Crystal & Symmetry & System & Theory & Remark & Result \\
\hline
β-trisilicon tetranitride & - & Sb$_{\mathrm{N}}$ center, charge 0, on the N site with 3 Si at 1.73 to 1.74 Å, atom: Si with 3 N at 1.73 to 1.76 Å and 1 Sb at 2.38 Å, 1.9 Å from the defect & PBEsol ΔSCF on r2SCAN geometries & such values missed their lab check; the frozen core may make Si's shifts 10 to 20% too large & core-level Si 2p binding-energy shift (relative to the perfect crystal) -0.88 eV \\
transition state for the protolysis reaction MoCl$_5$ + CH$_3$CH(CH$_3$)OH → Mo(CH$_3$CH(CH$_3$)O)Cl$_4$ + HCl in the gas phase & - & on the doublet potential energy surface & ωB97X-D3(BJ) & - & magnitude of the imaginary frequency 953 cm-1; total Hirshfeld charge on the first reactant's atoms -0.11 e; net spin population on the first reactant's atoms 1.00 \\
zinc-blende GaAs & F-43m & Ga on As's site, charge +1, spin 3/2, about Td symmetry, nucleus: As with 4 Ga at 2.44 to 2.47 Å, 4.03 Å from the atom with the most spin, mean of 12 alike & HSE06 & the ground state is unsure; the isotropic part lacks core polarization; in a test radical the isotropic part was over 25% off the all-electron value & isotropic ⁷⁵As hyperfine coupling a 9.39 MHz; axial ⁷⁵As hyperfine coupling b (A∥ = a + 2b) 6.97 MHz \\
cleavage of free BBr$_2$⁺ into BBr and Br with the charge retained on the Br fragment & - & - & ωB97M-V//ωB97X-D3(BJ) & not checked against measurements & dissociation energy at 0 K 7.32 eV \\
the reaction Ir(chd)* + O* → Ir* + cyclo[CH(O)CHCH2CH2CHCH]* on Ir(111) & - & chd: 1,3-cyclohexadiene & RPBE//rev-vdW-DF2 & this method puts whole depositions too far uphill & reaction energy (each species adsorbed separately) 1.81 eV \\
isolated neutral N–P atom pair & - & lowest state found, E$_{int}$/V$_{nn}$, with V$_{nn}$ the nuclear repulsion energy & scalar-relativistic r2SCAN & not checked against measurements & screening function (0.1 Å apart) 0.528; screening function (0.125 Å apart) 0.464; screening function (0.15 Å apart) 0.412; screening function (0.2 Å apart) 0.333; screening function (0.25 Å apart) 0.270; screening function (0.3 Å apart) 0.217 \\
alpha-quartz SiO2 & P3221 & interstitial H next to interstitial O, charge 0, spin 1/2, about C1 symmetry, nucleus: Si with 4 O at 1.59 to 1.63 Å, 3.14 Å from the atom with the most spin & HSE06 & the isotropic part lacks core polarization & isotropic ²⁹Si hyperfine coupling a 2.00 MHz; axial ²⁹Si hyperfine coupling b (A∥ = a + 2b) 0.34 MHz \\
CH$_2$CHCH$_2$(ads) → CH$_2$CCH$_2$(ads) + H(ads) on the Mo(111) surface & - & - & harmonic transition-state theory on RPBE//rev-vdW-DF2 & - & log10 of the forward rate constant in s⁻¹ (200 °C) 5.5; log10 of the forward rate constant in s⁻¹ (300 °C) 6.7; log10 of the forward rate constant in s⁻¹ (400 °C) 7.6; log10 of the backward rate constant in s⁻¹ (300 °C, per site at unit coverages) 5.4 \\
Si(100)-(2×1), with one H on each dimer atom & - & etch step (*Si)2SiBr2 + HBr(g) → (*Si)SiBr3 + *SiH (HBr breaking the Si-Si back bond; once the site has reacted with 1 HBr), 1.18 nm² cell & transition-state theory on HSE06-D3(BJ)//r2SCAN+rVV10 with a ωB97M-V cluster correction & r2SCAN+rVV10 missed its lab check on barriers & log10 of the rate of crossing the barrier in s⁻¹ (from the gas at 1 Torr, per free site, 25 °C) -19.7; log10 of the rate of crossing the barrier in s⁻¹ (from the gas at 1 Torr, per free site, 250 °C) -10.0; log10 of the rate of crossing the barrier in s⁻¹ (from the gas at 1 Torr, per free site, 600 °C) -4.7; log10 of the rate constant of crossing the barrier in s⁻¹ (from the adsorbed state, 25 °C) -13.1; log10 of the rate constant of crossing the barrier in s⁻¹ (from the adsorbed state, 250 °C) -2.4 \\
gas-phase reaction InBr3(thf) → InBr3 + THF & - & thf: tetrahydrofuran & PBE0-D3(BJ) & this method missed its lab check & bond dissociation enthalpy at 298 K 96.5 kJ/mol; reaction entropy at 298 K and 1 bar 157 J/(mol K) \\
amorphous In-Ga-Zn oxide (In:Ga:Zn = 2:1:2) & - & O atom (bonded to 2 Ga and 1 Zn; 3.22 Å from the defect) at an O vacancy holding one H (charge +1; as H on metal; the missing O was bonded to 1 In, 1 Ga and 1 Zn; nearest metals Ga at 1.6 Å, Zn at 2.0 Å, In at 2.4 Å, Zn at 3.5 Å and Zn at 3.7 Å) & r2SCAN & such values missed their lab check; a learned potential made the glass & quadrupole coupling C_Q of ¹⁷O -4.13 MHz; field-gradient asymmetry η 0.88 \\
monoclinic HfO2 & P21/c & vacancy of O next to a vacancy of O, charge +1, spin 1/2, on the O site with 4 Hf at a mean 2.20 Å and the O site with 3 Hf at a mean 2.08 Å, about C1 symmetry, nucleus: Hf with 7 O at 2.04 to 2.25 Å, 3.39 Å from the atom with the most spin & HSE06 & - & net spin on the atom (in its Voronoi cell) 0.005 electrons; net d spin on the atom (in its PAW sphere) 0.004 electrons \\
Br-covered NiAl(110) at a coverage of 8.7 Br atoms/nm², starting from the clean surface & - & surface unit cell of 0.92 nm² & r2SCAN+rVV10 & - & mean Bader charge before the modification (surface Ni bonded to 1 Br of the added atoms) -1.81 e; mean Bader charge after the modification (surface Ni bonded to 1 Br of the added atoms) -1.59 e; mean length of the intact back bonds to Al before the modification (surface Ni bonded to 1 Br of the added atoms) 2.448 Å; mean length of the intact back bonds to Al after the modification (surface Ni bonded to 1 Br of the added atoms) 2.448 Å \\
gas-phase reaction LaCp2Et → LaCp2 + Et & - & - & a collision-limit estimate on ωB97M-V//PBE0-D3(BJ) & not checked against measurements & log10 of an upper bound on the high-pressure rate constant in s⁻¹ (200 °C) -11.5; log10 of an upper bound on the high-pressure rate constant in s⁻¹ (300 °C) -6.3; log10 of an upper bound on the high-pressure rate constant in s⁻¹ (400 °C) -2.7 \\
Si$_2$H$_6$/NH-terminated TiN(111), NH filling the next N layer & - & coverage 1.08 × 10¹⁴ cm⁻², molecular state & r2SCAN+rVV10 & an idealized termination & deformation energy of the surface 0.01 eV; deformation energy of the adsorbate 0.05 eV; interaction energy of the deformed adsorbate and surface -0.37 eV; nonlocal dispersion term of the adsorption energy -0.25 eV \\
gamma-InSe & R3m & interstitial Cl & HSE06 & a lower state may be missing; a charge may not be stable; a further charge may be stable; this method missed its lab check & highest stable charge 1 e; lowest stable charge -1 e \\
H-terminated 4H-SiC(0001) (one H per surface Si atom) & - & band of the symmetric Mo-O stretch of O bonded to Mo (one mode per cell) at the reacting site after the step Si-H* + MoO2Cl2 → Si-MoO2Cl* + HCl, 1.0 nm² supercell & PBEsol & not checked against measurements; the product may have lower forms & infrared intensity (per cell, field normal to the surface) 5.1 km/mol \\
gaseous AsO & - & name: arsenic monoxide & ωB97M-V//ωB97X-D3(BJ) & - & As 4p share of the orbital emptied by vertical ionization 74 %; O 2p share of the orbital emptied by vertical ionization 24 %; root-mean-square radius of the orbital emptied by vertical ionization 1.6 Å \\
amorphous gallium zinc oxide with an atomic Ga:Zn ratio of 1:2 & - & O atom (bonded to 1 Ga and 3 Zn at 1.89 to 2.06 Å), melt-quench model no. 1, without defects & r2SCAN & such values missed their lab check; a learned potential made the glass & quadrupole coupling C_Q of ¹⁷O -2.43 MHz; field-gradient asymmetry η 0.77 \\
step in which adsorbed N$_2$H$_4$ and adsorbed O react to give adsorbed NH$_2$NH and adsorbed OH on Ru(10$\bar{1}$5) & - & - & optB88-vdW//rev-vdW-DF2 & the same calculation in rev-vdW-DF2 missed its lab check; the barrier may be too low, as DFT didn't follow the whole path & activation barrier from the separately adsorbed reactants 0.67 eV \\
bcc Mo(110) / 3 atomic planes of Ta-terminated rock-salt TaN(111) / hcp Ru(0001) junction & - & stack listed bottom to top, 10:9:12 surface unit cells, maximum strain 2.5%, twist between close-packed rows of successive crystals 0° then 29° & RPBE & the same calculation in r2SCAN missed its lab check; an idealized interface & work of adhesion (between the lower Mo and the TaN) 5.15 J/m²; work of adhesion (between the TaN and the upper Ru) 5.01 J/m² \\
gaseous FeF3 & - & name: iron trifluoride & ωB97M-V//ωB97X-D3(BJ) & not checked against measurements & vertical ionization energy 13.47 eV; adiabatic ionization energy 12.77 eV; vertical electron affinity 3.17 eV; adiabatic electron affinity 3.51 eV; anion vertical detachment energy 3.92 eV \\
tetragonal (P42/nmc) HfO$_2$:Sm with Sm at a cation-site fraction of 6.25% and compensating V_O at an O-site fraction of 1.56% & - & stress-free, Hf$_{30}$Sm$_2$O$_{63}$ SQS supercell, one configuration & r2SCAN+rVV10 & not checked against measurements; the tetragonal cell is distorted, and is tetragonal only on average & Hill bulk modulus 186 GPa; Hill shear modulus 59 GPa \\
rutile TiO$_2$ with 1 Ti replaced by Sb and 1 O by N in a supercell of 8 formula units & - & stress-free orthorhombic cell (Imm2), most stable ordering examined, axes of the rutile prototype with a ≤ b, constant-strain values for one domain at 0 K & r2SCAN+rVV10 with PBEsol's Born charges and ε∞ & this method missed its lab check; functionals disagree on how polar it is; undoped rutile TiO2 comes out much too soft & mean static permittivity 127; static permittivity along a 110; static permittivity along b 110; static permittivity along c 161 \\